When tetragonal CaCuN (P4/nmm) (non-spin-polarized) is calculated with r²SCANh, the computed bandgap is 0.6 eV.
When tetragonal Mn2HgSb2 (I4/mmm) is calculated with DFT-r2SCAN, the computed bandgap is 0.5 eV.
We ran DFT-r2SCAN on monoclinic EuB2O3F2 (P21) and found that its computed bandgap is 1.4 eV.
We ran DFT-HSE06 on orthorhombic CsGaTe2 (Immm) and found that its computed bandgap is 1.8 eV.
When hexagonal Sr8Ni8O23 (P63/mmc) is calculated with r²SCAN+U, the computed bandgap is 0.9 eV.
When orthorhombic SrCuScSe3 (Cmcm) is calculated with DFT-HSE06, the computed bandgap is 1.6 eV.
We ran HSEsol on tetragonal RbAuBrCl2 (I4/mmm) and found that its computed bandgap is 1.4 eV.
When RhPd8Pb (P4/m) is calculated with DFT-PBE, the computed bandgap is 0.0 eV.
We ran rev-vdW-DF2 on K2Mg2BiSb (P4/nmm) and found that its computed bandgap is 0.7 eV.
We ran DFT-HSE06 on K2NaAlBi2 (Ibam) and found that its computed bandgap is 1.1 eV.
When tetragonal CuMg2GaS4 (I-4) is calculated with r²SCAN+rVV10, the computed bandgap is 2.1 eV.
We ran DFT-HSE06 on hexagonal HfAuAl (P63mc) and found that its computed bandgap is 0.0 eV.